Computed values

| formula | symmetry | method | g(EF) [per eV per atom] |
|---|---|---|---|
| Ni2RuRh3 | Fddd | DFT-r2SCAN | 1.16 |
| Sr2CoCuP2 | P-6m2, no. 187 | DFT-r2SCAN | 0.050 |
| TiV3S8 | P63mc, no. 186 | DFT-r2SCAN | 0.18 |
| Hf2ZrIrCu2Al3 | Amm2 | DFT-r2SCAN | 0.65 |
| Na8EuSn6 | P21/m, no. 11 | DFT-r2SCAN | 0.17 |
| LaSnS3 | Pnma | DFT-r2SCAN | 0.30 |
| V5CAs3 | P63/mcm, no. 193 | DFT-r2SCAN | 0.59 |
| Sr2Ga3Ge | Fmmm, no. 69 | DFT-r2SCAN | 0.22 |